First-principles data

RhPdAs, film with its surfaces parallel to the (100) planes, thickness t ≈ 8 Å (ordered-cell indices), Ir substitution at the outermost Rh sites by hybrid DFT (HSE06) => work function 4.93 eV